baddeleyite (ZrO2), substitutional Rh on the Zr site (RhZr), overall spin moment 2 μB when the defect charge is +1, 1 μB when it is 0 by DD-r2SCAN (remark: such values missed their lab check) -> emission linewidth at 0 K for electron capture by the +1 charge state 0.51 eV
zinc-blende SiGe, substitutional Pt on the Si site (PtSi), alloy with ordered site occupancy, spin-only moment 1 μ_B at charge state +1, 2 μ_B at charge state 0 by DD-r2SCAN (remark: the same atoms are lower as another defect; the spin is unsure; such values missed their lab check) -> emission linewidth at 0 K for electron capture by the +1 charge state 0.09 eV, emission bandwidth at 0 K for hole capture by a center of charge 0 0.07 eV
rutile SnO2, substitutional W on the Sn site (WSn), overall spin moment 0 μB when the defect charge is +2, 1 μB when it is +1 by HSE06 (remark: such values missed their lab check) -> emission bandwidth at 0 K for hole capture by a center of charge +1 0.49 eV
monoclinic HfO2 (space group P21/c), C on O's site, on the O site with 3 Hf neighbours at a mean 2.08 Å, net spin 1 μB at charge +1 and 0 μB at charge 0, in a metastable form at charge 0 by HISS (remark: it has rearranged away from the named sites; one charge is never the lowest (negative U); such values missed their lab check) -> emission linewidth at 0 K for electron capture by the +1 charge state 0.42 eV
α-Al2O3, substitutional Rh on the Al site (RhAl), overall spin moment 1 μB when the defect charge is -3, 0 μB when it is -4 by DD-r2SCAN (remark: one charge is never the lowest (negative U); an unsure charge correction; such values missed their lab check) -> emission bandwidth at 0 K for hole capture by a center of charge -4 0.62 eV
alpha-quartz SiO2, Pt interstitial (Pt_i), overall spin moment 0 μB when the defect charge is +2, 1 μB when it is +1 by HISS (remark: a lower electronic state was found; such values missed their lab check) -> emission linewidth at 0 K for electron capture by the +2 charge state 0.65 eV, emission bandwidth at 0 K for hole capture by a center of charge +1 0.54 eV
diamond cubic Si, Al–vacancy defect pair (AlSi–VSi), overall spin moment 0 μB when the defect charge is +1, 1 μB when it is 0 by HISS (remark: such values missed their lab check) -> emission linewidth at 0 K for electron capture by the +1 charge state 0.10 eV, emission bandwidth at 0 K for hole capture by a center of charge 0 0.10 eV
bixbyite In2O3 (space group Ia-3), vacancy of O next to interstitial H, net spin 1 μB at charge +2 and 0 μB at charge +1, in a metastable form at charge +1 by HSE06 (remark: one charge is never the lowest (negative U); the pair isn't bound at some charges; the host also self-traps holes; such values missed their lab check) -> emission bandwidth at 0 K for hole capture by a center of charge +1 0.37 eV
beta-Si3N4, substitutional P on the N site (PN), N sublattice position coordinated by 3 Si atoms, mean separation 1.73 Å, total spin magnetization 1 μB (charge state +1), 0 μB (charge state 0), metastable state of the 0 defect by HISS (remark: one charge is never the lowest (negative U); such values missed their lab check) -> emission linewidth at 0 K for electron capture by the +1 charge state 0.64 eV, emission bandwidth at 0 K for hole capture by a center of charge 0 0.60 eV
monoclinic Ga2O3, substitutional C on the O site (CO), O site, CN = 3 (Ga), d_avg = 1.87 Å, M = 1 μB (q = +1), 0 μB (q = 0) by HISS (remark: one charge is never the lowest (negative U); such values missed their lab check) -> emission linewidth at 0 K for electron capture by the +1 charge state 0.67 eV
wurtzite GaN, Ir interstitial (Ir_i), overall spin moment 1 μB when the defect charge is 0, 0 μB when it is -1 by r²SCAN (remark: such values missed their lab check) -> emission bandwidth at 0 K for hole capture by a center of charge -1 0.41 eV
2H-AlN, N-site vacancy (VN), overall spin moment 0 μB when the defect charge is +3, 1 μB when it is +2 by DD-r2SCAN (remark: such values missed their lab check) -> emission linewidth at 0 K for electron capture by the +3 charge state 0.59 eV
InGaZnO4 (space group P2/m), Rh on Ga's site, with its cations ordered, net spin 0 μB at charge +2 and 1 μB at charge +1 by HISS (remark: such values missed their lab check) -> emission linewidth at 0 K for electron capture by the +2 charge state 0.58 eV
4H-SiC (space group P63mc), As–vacancy defect pair (AsSi–VC), at the h site of Si and the k site of C, spin moment 1 μB in charge state 0 and 0 μB in charge state -1 by HSE06 (remark: such values missed their lab check) -> emission bandwidth at 0 K for hole capture by a center of charge -1 0.34 eV
zinc-blende GaAs (space group F-43m), Pt on Ga's site, net spin 1 μB at charge 0 and 0 μB at charge -1 by HISS (remark: the spin is unsure; a lower electronic state was found; such values missed their lab check) -> emission linewidth at 0 K for electron capture by the 0 charge state 0.10 eV, emission bandwidth at 0 K for hole capture by a center of charge -1 0.12 eV
diamond-cubic Ge, substitutional Pt (PtGe), overall spin moment 1 μB when the defect charge is +1, 0 μB when it is 0 by DD-r2SCAN (remark: the spin is unsure; such values missed their lab check) -> emission linewidth at 0 K for electron capture by the +1 charge state 0.05 eV
zircon-type HfSiO4, Si-site vacancy (VSi), total spin moment of 1 μB in the -3 charge state and 0 μB in the -4 charge state, with a metastable structure in the -4 charge state by r²SCAN (remark: one charge is never the lowest (negative U); such values missed their lab check) -> emission linewidth at 0 K for electron capture by the -3 charge state 0.57 eV, emission bandwidth at 0 K for hole capture by a center of charge -4 0.42 eV